First-principles data

At the DFT-r2SCAN level, LaFe2BiO6 (space group R-3) (remark: not the ground state) shows a formation enthalpy of -1.95 eV per atom.

According to DFT-r2SCAN, B4NbTi3 (space group R-3m, #166) has a formation enthalpy of -0.47 eV per atom.

According to SCAN+rVV10, Br4GePb (space group P2/m, #10) has a formation enthalpy of -0.93 eV per atom.

At the DFT-PBEsol level, Al4CoCu2Pt (space group P4mm, #99) shows a formation enthalpy of -0.49 eV per atom.

According to DFT-PBEsol, Fe2RuV (space group P4/mmm, #123) has a formation enthalpy of -0.08 eV per atom.

At the DFT-r2SCAN level, CaPb4Te5 (space group R-3m, #166) shows a formation enthalpy of -0.78 eV per atom.

According to rSCAN, bismuth niobate (BiNbO4) (space group Cmc2_1, #36) (remark: doubtful: it includes the strain energy of another functional's geometry) has a formation enthalpy of -2.34 eV per atom.

According to DFT-PBEsol, Ta2Nb2GeP7 (space group P1) has a formation enthalpy of -0.69 eV per atom.

At the DFT-PBEsol level, InGaB2Sb4 (space group P1) shows a formation enthalpy of 0.34 eV per atom.

At the DFT-PBEsol level, Pd2PtHg2O8 (space group C2/m) (remark: doubtful: two programs disagree under PBEsol) shows a formation enthalpy of -0.45 eV per atom.

At the DFT (LDA) level, Mg3S2Se (space group R3m) shows a formation enthalpy of -1.42 eV per atom.

According to DFT-PBEsol, Y3ScAl4O12 (space group Pm) has a formation enthalpy of -3.40 eV per atom.

At the MACE-MPA-0 (machine-learned potential) level, MoPt3 (space group Pmmn, #59) shows a formation enthalpy of -0.30 eV per atom.

According to DFT-HSE06, BeCd2SSe2 (space group Imm2, #44) has a formation enthalpy of -0.75 eV per atom.

At the DFT-PBEsol level, Fr2LiNaS2 (space group P-4m2, #115) shows a formation enthalpy of -1.08 eV per atom.

At the DFT-HSE06 level, K2SnBrI3 (space group I4mm) shows a formation enthalpy of -1.22 eV per atom.

At the PET-OMat-S (machine-learned potential) level, CuInSSe (space group C2, #5) (P1 chemical order, 50% hetero-pairs) shows a formation enthalpy of -0.41 eV per atom.

At the MACE-MPA-0 (machine-learned potential) level, OSeSn (space group P3m1, #156) (remark: doubtful: it includes the strain energy of another functional's geometry) shows a formation enthalpy of -0.82 eV per atom.

According to DFT-HSE06, BiTh (space group Imma, #74) (remark: doubtful: it includes the strain energy of another functional's geometry) has a formation enthalpy of -0.41 eV per atom.

At the TPSS level, Hf2InO (space group P6_3/mmc, #194) (remark: doubtful: it includes the strain energy of another functional's geometry) shows a formation enthalpy of -1.28 eV per atom.

At the vdW-DF level, La4OSi2 (space group I4/mmm, #139) (remark: doubtful: it includes the strain energy of another functional's geometry) shows a formation enthalpy of -1.20 eV per atom.

At the MACE-MPA-0+D3(BJ) (machine-learned potential) level, BaHfO6P2 (space group R-3, #148) (remark: doubtful: it relaxed to a cell whose proportions differ from the given one's by over 8%) shows a formation enthalpy of -2.75 eV per atom.

At the MACE-MPA-0 (machine-learned potential) level, Mo5Sn2V (space group P-4m2, #115) shows a formation enthalpy of 0.00 eV per atom.

At the rev-vdW-DF2 level, WSb2 (space group I4/mcm) shows a formation enthalpy of 0.48 eV per atom.